OH-terminated amorphous SiO$_{2}$ (4.1 OH nm⁻²), Al atom (in C2H6Al; bonded to 2 C, and to 2 O of the surface) of reacted AlHMe2 (split into C2H6Al (on O) and H (on Si)), surface coverage 0.69 nm⁻² / r2SCAN ΔSCF on r2SCAN+rVV10 geometries (remark: not checked against measurements; one small patch, and a learned potential made the glass; the surface is metastable, as it has a lower form; other products may be lower) / core-level Al 2p3/2 binding-energy shift (relative to Al bonded to H and 2 C in gaseous AlHMe2) -0.65 eV / initial-state part of the Al 2p3/2 shift (relative to Al bonded to H and 2 C in gaseous AlHMe2) 0.29 eV / final-state (screening) part of the Al 2p3/2 shift (relative to Al bonded to H and 2 C in gaseous AlHMe2) -0.94 eV
bare, unpassivated (0001) surface of the α polymorph of Al$_{2}$O$_{3}$, surface Al atom (bonded to 3 O, and to F of the adsorbate; 0.2 Å above the adsorbate-free surface's top heavy atom; one of 2 alike) beside intact adsorbed hexafluoroacetylacetone (enol), surface coverage 0.73 nm⁻² / PBEsol ΔSCF on r2SCAN+rVV10 geometries (remark: its lab check passed, but had no case like this; at best metastable, as a reacted form is lower; a bond of the surface opens) / Al 2p3/2 BE shift from the substrate signal 0.40 eV